First-principles data

| crystal | system | functional | remark | result |
|---|---|---|---|---|
| amorphous Si3N4 slab terminated by NH2 (4.3 nm⁻²) and NH (4.3 nm⁻²) | surface N atom (bonded to 2 H and 2 Si; donating an H bond to Cl; 1.0 Å below the adsorbate-free surface's top heavy atom) beside reacted HCl (split into Cl (with no bond to the surface) and H (on N)), surface coverage 0.86 nm⁻² | r2SCAN ΔSCF on r2SCAN+rVV10 geometries | its lab check passed, but had no case like this; one small patch, and a learned potential made the glass; the surface is metastable, as it has a lower form; other products may be lower | N 1s BE (vs. E_vac of the adsorbate-free surface, one-point calibration to experiment) 403.39 eV; N 1s BE shift from the substrate signal 2.37 eV; initial-state part of BE(N 1s) − BE(substrate N 1s) 1.85 eV; final-state (screening) contribution to the N 1s binding energy shift from the substrate line 0.52 eV |
| non-crystalline SiO2 carrying 4.1 OH per nm² of surface | N atom (in C3H10N, which has no bond to the surface; bonded to 2 H and 2 C; donating 2 H bonds to O) of reacted HNEtMe (turned into C3H10N (with H from the slab, with no bond to the surface)), surface coverage 0.69 nm⁻² | PBEsol ΔSCF on r2SCAN+rVV10 geometries | its lab check passed, but had no case like this; one small patch, and a learned potential made the glass; the surface is metastable, as it has a lower form; other products may be lower | N 1s BE (vs. E_vac of the adsorbate-free surface, one-point calibration to experiment) 406.80 eV |
| pristine AlN(10-10) | surface N atom (bonded to 4 Al; 0.1 Å below the adsorbate-free surface's top heavy atom) beside reacted SF6 (split into F3S (on N) and 3 × F (on Al)), surface coverage 1.08 nm⁻² | r2SCAN ΔSCF on r2SCAN+rVV10 geometries | its lab check passed, but had no case like this; other products may be lower | N 1s BE (vs. E_vac of the adsorbate-free surface, one-point calibration to experiment) 400.90 eV; N 1s BE shift from the substrate signal -0.21 eV; initial-state part of BE(N 1s) − BE(substrate N 1s) -0.50 eV; final-state (screening) contribution to the N 1s binding energy shift from the substrate line 0.29 eV |
| pristine ruthenium (0001) substrate | N atom (in N2; bonded to N) of reacted N2O (split into N2 (on Ru) and O (on Ru)), surface coverage 0.99 nm⁻² | r2SCAN ΔSCF on r2SCAN+rVV10 geometries | other products may be lower | EB(N 1s) (EF = 0, calibrated to one experimental line) 398.70 eV |
| pristine tungsten (110) substrate | N atom (bonded to 2 C and Si, and to W of the surface) of intact adsorbed SiMe3(NMe2), surface coverage 0.88 nm⁻² | PBEsol ΔSCF on r2SCAN+rVV10 geometries | its lab check passed, but had no case like this | EB(N 1s) (EF = 0, calibrated to one experimental line) 399.72 eV |
| hydroxylated monoclinic HfO2(-111) surface (2.3 terminal OH/nm², 2.3 bridging OH/nm²) | N atom (in C9H24HfN3; bonded to 2 C and Hf) of the adsorbed product of the step O-H* + Hf(NEtMe)4 → O-Hf(NEtMe)3* + HNEtMe, surface coverage 0.76 nm⁻² | r2SCAN ΔSCF on r2SCAN+rVV10 geometries | its lab check passed, but had no case like this; the product may have lower forms | N 1s BE (vs. E_vac of the adsorbate-free surface, one-point calibration to experiment) 402.54 eV |
| bare TiN(100) | N atom (bonded to N and 5 Ti of the surface) of adsorbed atomic N, coverage 0.86 per nm² | RPBE ΔSCF on r2SCAN+rVV10 geometries | its lab check passed, but had no case like this; a bond of the surface opens | EB(N 1s) (EF = 0, calibrated to one experimental line) 398.34 eV; N 1s BE shift from the substrate signal 1.12 eV |